First-principles data

Calculations on a neutral Na vacancy (site 2 of 3) in Na2SeO3 [P321] (36-atom cell, from the pure elements) with DFT-PBEsol yield a defect formation energy of 4.07 eV.